the aqueous cleavage of the Si-Si bond of SiH(OSiH3)2-SiH3 (a cluster model of silicon's native oxide) by water (helped by H3PO4), 3 further explicit waters, etchant at 1 mol/L, associative path by ωB97M-V/SMD//B3LYP-D4 (remark: this method missed its lab check) => Gibbs free energy barrier at 25 °C (largest rise from the reactants or any preceding minimum) 106.8 kJ/mol, lg(k/s⁻¹) per bond from Eyring theory at 25 °C and c(etchant) = 1 mol/L -5.9, per-bond log_10(k_TST/L mol⁻¹ s⁻¹) at 25 °C in the dilute limit -5.9
oxidation of SiH3-H at the Si-H bond by aqueous H2O2 in the presence of HF, +3 explicit H2O, [etchant] = 1 mol/L, preassociated, alternative to the lowest path, stepwise oxidation by PBE0-D3(BJ)/SMD//B3LYP-D4 (remark: this method missed its lab check) => Gibbs free energy barrier at 25 °C (largest rise from the reactants or any preceding minimum) 127.5 kJ/mol
aqueous Sc(OH)2(H2O)-NHSc(OH)2(H2O) + HF reaction (Sc–N cleavage, ScN cluster model), 3 extra explicit H2O, [etchant] = 1 M, incoming ligand coordinates to the metal first by ωB97M-V/SMD//B3LYP-D4 (remark: this method missed its lab check; the metal has fewer neighbors than in many solids, so may react far more easily than its film; the metal may hold too few waters; ωB97M-V's barriers on metals are below measured ones; forms with a further bridge, which can be much lower, were left out) => Gibbs free energy barrier at 25 °C (largest rise from the reactants or any preceding minimum) 57.9 kJ/mol, lg(k/s⁻¹) per bond from Eyring theory at 25 °C and c(etchant) = 1 mol/L 2.7
the aqueous cleavage of the Si-O bond of SiF3-OSi(OH)3 (a cluster model of SiO2) by water, 1 further explicit water, in pure water, associative path by ωB97M-V/C-PCM//B3LYP-D4 (remark: this method missed its lab check; the vibrations don't confirm a saddle) => Gibbs free energy barrier at 25 °C (largest rise from the reactants or any preceding minimum) 58.7 kJ/mol, log₁₀(k_TST/s⁻¹) per bond (pure H₂O, 25 °C) 2.5
hydrolytic Si–N scission by the acid H3O⁺(aq) in a SiF3-NHSi(OH)3 cluster representing silicon nitride, with 3 extra explicit water molecules and 1 M etchant, via an associative route other than the lowest route identified by ωB97M-V/C-PCM//B3LYP-D4 (remark: this method missed its lab check; ωB97M-V's Si-N barriers are far below those from measured etch rates) => Gibbs free energy barrier at 25 °C (largest rise from the reactants or any preceding minimum) 68.6 kJ/mol
water-induced Si–Si bond scission in the SiH2(SiH3)-SiH3 cluster model of silicon in aqueous solution, 6 additional explicit water molecules, pure water, direct pathway without an adduct by LC-ωPBE-D3(BJ)/SMD//B3LYP-D4 (remark: this method missed its lab check) => Gibbs free energy barrier at 25 °C (largest rise from the reactants or any preceding minimum) 125.4 kJ/mol, log₁₀(k_TST/s⁻¹) per bond (pure H₂O, 25 °C) -9.2
aqueous cleavage of the Si-O bond of Si(CH=CH2)(CH3)2-OSiH3 (a cluster model of a silylated oxide or low-k film) by HF, extra explicit waters: 3, etchant: 1 M, mechanism: associative by PBE0-D3(BJ)/SMD//B3LYP-D4 (remark: this method missed its lab check) => Gibbs free energy barrier at 25 °C (largest rise from the reactants or any preceding minimum) 103.8 kJ/mol, lg(k/s⁻¹) per bond from Eyring theory at 25 °C and c(etchant) = 1 mol/L -5.4
the aqueous cleavage of the Ti-O bond of Ti(OH)F2-OTi(OH)3 (a cluster model of TiO2) by F⁻, 3 further explicit waters, etchant at 1 mol/L, a path on which the metal first binds the new group by ωB97M-V/C-PCM//B3LYP-D4 (remark: this method missed its lab check; the metal has fewer neighbors than in many solids, so may react far more easily than its film; the metal may hold too few waters; ωB97M-V's barriers on metals are below measured ones; forms with a further bridge, which can be much lower, were left out) => Gibbs free energy barrier at 25 °C (largest rise from the reactants or any preceding minimum) 53.1 kJ/mol, lg(k/s⁻¹) per bond from Eyring theory at 25 °C and c(etchant) = 1 mol/L 3.5
aqueous Si-C hydrolysis of low-k OSG (cluster model Si(OH)3-CH3), 1 M etchant, no further explicit water, direct path not via an adduct by ωB97M-V/C-PCM//B3LYP-D4 (remark: this method missed its lab check) => Gibbs free energy barrier at 25 °C (largest rise from the reactants or any preceding minimum) 211.0 kJ/mol, log₁₀(k_TST/s⁻¹) per bond (pure H₂O, 25 °C) -24.2
aqueous cleavage of the Si-O bond of Si(C(CH3)3)(CH3)2-OSiH3 (a cluster model of a silylated oxide or low-k film) by HF2⁻, extra explicit H2O: 3, etchant: 1 mol/L, pathway: direct, no adduct by r²SCAN-D4/SMD//B3LYP-D4 (remark: this method missed its lab check) => Gibbs free energy barrier at 25 °C (largest rise from the reactants or any preceding minimum) 101.5 kJ/mol, lg(k/s⁻¹) per bond from Eyring theory at 25 °C and c(etchant) = 1 mol/L -5.0
HF2⁻-mediated Ti–O bond scission in the TiO2 model cluster Ti(OH)3-OTi(OH)3 in water, 4 extra explicit H2O, [etchant] = 1 M, incoming ligand coordinates to the metal first by r²SCAN-D4/SMD//B3LYP-D4 (remark: this method missed its lab check; the metal has fewer neighbors than in many solids, so may react far more easily than its film; the metal may hold too few waters; ωB97M-V's barriers on metals are below measured ones; forms with a further bridge, which can be much lower, were left out) => Gibbs free energy barrier at 25 °C (largest rise from the reactants or any preceding minimum) 44.4 kJ/mol, lg(k/s⁻¹) per bond from Eyring theory at 25 °C and c(etchant) = 1 mol/L 5.0
oxidation by CH3C(O)OOH(aq) of the Si-C bond of the Si(OH)2F-CH3 cluster, a model of low-k organosilicate, 3 extra explicit H2O, [etchant] = 1 M, multistep oxidation pathway by ωB97M-V/SMD//B3LYP-D4 (remark: this method missed its lab check; B3LYP-D4 and ωB97M-V disagree, so the saddle may be misplaced; probably too high, as this functional overestimates saddles with a long O-O bond) => Gibbs free energy barrier at 25 °C (largest rise from the reactants or any preceding minimum) 152.1 kJ/mol, lg(k/s⁻¹) per bond from Eyring theory at 25 °C and c(etchant) = 1 mol/L -13.8, per-bond log_10(k_TST/L mol⁻¹ s⁻¹) at 25 °C in the dilute limit -13.8